Simulation summary

* tetragonal Tl4SnI6 (P4/mnc), neutral V_I defect: r2SCAN+rVV10 (remark: unsure) change of the net moment by a vacancy 0.00 μB
* Er3Rh2In3 (P-62m), neutral In vacancy: r²SCAN (remark: 4f moments left out) change of the net moment by a vacancy 0.00 μB
* monoclinic Ba2Zr3S8 (C2/m), neutral V_S defect: r²SCAN change of the net moment by a vacancy 1.86 μB
* chalcopyrite CuAlS2, neutral V_Cu defect: r²SCAN change of the net moment by a vacancy 0.00 μB